tetragonal Rh2BaB2 (#139), boron hopping between interstitial positions, path: the easiest that leads in all three directions
functional: r2SCAN on a learned potential's paths
3D migration barrier: 2.52 eV

orthorhombic Mo3LiRbO10 (#62), lithium hopping between interstitial positions, ion charge: 1, path: the easiest that leads in all three directions
functional: r2SCAN on a learned potential's paths
3D migration barrier: 0.92 eV

M-type TaGdO4, vacancy-mediated oxygen self-diffusion, ion charge: -2, path: the easiest that leads in all three directions
functional: r2SCAN on a learned potential's paths
3D migration barrier: 1.03 eV

orthorhombic CaScO4B (#62), calcium hopping between interstitial positions, ion charge: 2, path: the easiest that leads in all three directions
functional: r2SCAN on a learned potential's paths
3D migration barrier: 0.85 eV

orthorhombic CaTiO3 (Pnma), Ca migration by the vacancy mechanism, charge: 2, path: the easiest that leads in all three directions
functional: r2SCAN on a learned potential's paths
3D migration barrier: 3.11 eV

orthorhombic GaNaCl4 (#19), vacancy-mediated chlorine self-diffusion, ion charge: -1, path: the easiest that leads in all three directions
functional: r2SCAN+rVV10 on a learned potential's paths
3D migration barrier: 0.74 eV

tetragonal In2Ba3O6 (#139), vacancy-mediated barium self-diffusion, ion charge: 2, path: the easiest that leads in all three directions
functional: r2SCAN on a learned potential's paths
3D migration barrier: 3.61 eV

tetragonal Al3AgAs2Te2 (#115), silver hopping between interstitial positions, ion charge: 1, path: the easiest that leads in all three directions
functional: r2SCAN+rVV10 on a learned potential's paths
3D migration barrier: 1.24 eV